Q: What does LDA give for the (10-10) face of ordered Sn0.5Ge0.5 in No. 186 (3.7 Å film with H-terminated surfaces) (remark: doubtful: it includes the strain energy of another functional's geometry)?
A: The excess energy per unit surface area vs. the bulk and free H2 molecules is 0.305 J m-2.

Q: What does LDA give for Pd3Pt5 in No. 139?
A: The near-Fermi-level density of states (DOS, window half-width ≈ 0.4 eV) is 1.514 states/eV per atom.

Task: estimate the PBEsol result for Al3V2As3 in No. 155.
Answer: near-Fermi-level density of states (DOS, window half-width ≈ 0.4 eV) 0.641 states/eV per atom, spin polarisation of the electronic states near the Fermi level -10.86 % and largest atomic spin magnetic moment 1.061 μB

Task: estimate the WC result for a slab cut parallel to the (010) plane of HfWO4 (~10 Å slab cut parallel to the {110} planes of the tetragonal parent structure).
Answer: near-Fermi-level density of states (DOS, window half-width ≈ 0.2 eV) 0.655 states/eV per atom

Task: estimate the PBEsol result for the (10-10) surface of wurtzite ZnSe in P63mc (13.8 Å film).
Answer: mean nearest-neighbour distance 2.401 angstrom, slab thickness d between the centres of the outermost atoms 11.90 angstrom and min. internuclear distance 2.322 angstrom

Q: What does PBEsol give for the (010) face of baddeleyite-type hafnium oxide (d_slab = 7.7 Å)?
A: The conduction band minimum below the vacuum level is 1.81 eV.
In the lab, HfO2 (phase not stated) shows an electron affinity of 2.5 eV.

Task: estimate the PBEsol result for ordered Mg0.75Cd0.25O in No. 221.
Answer: Debye temperature derived from elastic moduli 646.8 K

Q: What does PBE+D3(BJ) give for TaMo2SnSe6S2 in P-6m2?
A: The near-Fermi-level density of states (DOS, window half-width ≈ 0.4 eV) is 0.351 states/eV per atom and the TaMo2SnS8–TaMo2SnSe8 mixing energy (P-6m2 endmembers as reference) is 12.17 meV atom⁻¹.